DFT results

crystal & symmetry & system & theory & remark & result \\
\hline
Cr2Mo2N3 & P-3m1 & - & r²SCAN & - & largest local moment 2.23 μ_B; saturation magnetization 0.00 T; absolute spin polarisation at the Fermi level 0.00 %; energetic preference for ferromagnetism over the lowest-lying alternative ordering -228 meV per magnetic atom \\
NbLi4O5 & P-1 & start: HSE06 & spin-polarised G0W0 from HSE06 (with r2SCAN+U's spin-orbit coupling added) & - & exchange splitting of the conduction band minimum from G0W0 on top of HSE06 including spin-orbit coupling 3.66 eV; HSE06+G0W0+SOC energy of the lowest empty d level relative to the conduction band minimum 3.66 eV \\
Ni4ScSi2(221) & P4_2/mnm & ISPIN = 1 & r²SCAN & - & surface energy per unit area 2.01 J/m^2 \\
SiS3 & P-1 & - & r2SCAN+rVV10 & - & E_f -0.55 eV per atom \\
Cu8Lu3O16 & P-4 & - & r2SCAN+U & - & E_f -1.51 eV per atom \\
SnSrC & Cmcm & - & PET-MAD, harmonic, on a structure that the potential relaxed and DFT didn't & - & minimum optical mode frequency at Γ from a machine-learning force field (MLFF, imaginary modes negative) 19 cm-1; highest zone-centre mode wavenumber from an ML force field neglecting LO/TO splitting 1282 cm-1; phonon ω_min over cell-doubling q (ML potential, < 0 if imaginary) 10 cm-1; most negative phonon frequency (MLIP, 0 if no imaginary modes) 0 cm-1; highest phonon wavenumber calculated with a machine-learning force field 1357 cm-1; average phonon frequency from a machine-learning interatomic potential 337 cm-1 \\
BaFe2S4 & I422 & (310) surface & r²SCAN & may be polar & surface energy per unit area 0.51 J/m^2 \\
RuMg3O5 & C2/m & - & r²SCAN & - & V/N 10.5 Å³ per atom \\